Computed values

Task: estimate the DFT-r2SCAN result for K2SeI4 [I4/mmm, #139] (+2.25% shear strain between [001] and [110]) (remark: without LO-TO splitting).
Answer: highest optical phonon frequency at Γ 142 1/cm

Task: estimate the DFT-r2SCAN result for SrMgBiH [P4/nmm, #129] (remark: without LO-TO splitting).
Answer: highest optical phonon frequency at Γ 787 1/cm

Q: What does DFT-r2SCAN give for Mg2ScPd3 [P4/mmm, #123] (+1.5% uniaxial strain along [110]) (remark: without LO-TO splitting)?
A: The highest optical phonon frequency at Γ is 304 1/cm.

Q: What does r²SCAN+SOC give for Lu4SnC2Sb [P-6m2]?
A: The computed energy gap is 0.00 eV.

Task: estimate the DFT-r2SCAN result for In2Ga3P4Sb [R3m, #160] (-1.6% biaxial strain in the (0001) plane).
Answer: cell length a 4.017 Å, cell length c 50.54 Å, mass density 4.828 g/cc, mean NN distance 2.423 Å, smallest first-neighbour distance of indium 2.504 Å and maximum first-shell In–neighbour separation r_max 2.559 Å

Task: estimate the r²SCAN+D4 result for NaZnTeH [R-3m, #166].
Answer: minimum optical phonon frequency ω_min at the Γ point (imaginary modes negative) 42.40 1/cm, average ε∞ 5.394, orientationally averaged refractive index in the long-wavelength limit 2.322 and refractive index difference ne − no -0.393

Q: What does DFT-r2SCAN give for HfCo3 [Pm-3m, #221] (remark: without LO-TO splitting)?
A: The highest optical phonon frequency at Γ is 247 1/cm.

Q: What does MS2 give for IrRh2 [I4/mmm, #139]?
A: The mean atomic volume is 13.6 Å³ per atom.

Q: What does rSCAN give for TaTiC2 [Pmmn, #59] (remark: doubtful: it includes the strain energy of another functional's geometry)?
A: The E_f is -0.96 eV per atom.

Task: estimate the DFT-PBEsol result for Pb3Sn2Se5 [R-3m, #166].
Answer: mean atomic volume 27.5 Å³ per atom

Q: What does DFT-HSE06 give for Hf3Mo [Immm, #71]?
A: The mean atomic volume is 20.6 Å³ per atom.

Q: What does DFT-r2SCAN give for Ir2CuAl [P4mm, #99]?
A: The ab-plane ρ × λ is 6.526 10⁻¹⁶ Ω m² and the ρλ figure of merit for c-axis transport is 40.67 10⁻¹⁶ Ω m².